DFT results

r²SCAN+rVV10 predicts that a surface Ru atom (bonded to H and 9 Ru, and to Si of the adsorbate; 0.1 Å above the adsorbate-free surface's top heavy atom; one of 2 alike) beside reacted SiH3(NEt2) (split into C4H10NSi (on Ru) and 3 × H (on Ru)) on bare Ru(0001) (coverage 0.99 per nm²) (remark: other products may be lower) has a Ru-H bond distance of 1.81 Å, a smallest bonded Ru–Ru distance of 2.63 Å, a longest Ru-Ru bond distance of 2.77 Å and a Ru–Si bond length to the adsorbate of 2.34 Å.